First-principles data

α-cristobalite SiO$_2$(101) slab terminated by 2.4 Me3SiO and 2.4 OH groups per nm² of surface, O atom (in C7H6O; bonded to C, and to Si of the surface) of reacted benzaldehyde (turned into C8H9O (with CH3 from the slab, on Si)), areal coverage of 0.61 per square nanometer | r²SCAN on r²SCAN+rVV10 geometries (remark: one of several forms of this termination; other products may be lower) | atoms-in-molecules (AIM) charge on O in the ground state: -1.40 e | final-state partial charge on O from Bader analysis, including the charge of the core hole: -0.80 e | ΔN$_{Bader}$ of the adsorbate (core-hole state minus ground state, overestimates charge transfer): 0.33